DFT results

| Compound | Space group | Theory | Result |
|---|---|---|---|
| GdBi₃ | P6₃/mmc | r2SCAN meta-GGA | calculated density 10.70 g/cm3; E_compound − E_competing phases 169 meV atom⁻¹; atomization energy per atom 3.09 eV atom⁻¹; density of states at the Fermi energy 0.56 per eV per atom |
| Sr₃MgIrO₆ | R3̄c | r2SCAN meta-GGA | calculated density 6.41 g/cm3; E_compound − E_competing phases -6 meV atom⁻¹; atomization energy per atom 5.34 eV atom⁻¹ |